First-principles data

Ca<sub>2</sub>Mg<sub>2</sub>Se<sub>3</sub>S (Amm2) by LDA (remark: doubtful: the cell and its end members may not have kept one structure) -> ΔH<sub>mix</sub> relative to CaMgS<sub>2</sub> (Cmcm) and CaMgSe<sub>2</sub> (Cmcm) 7.178 meV atom⁻¹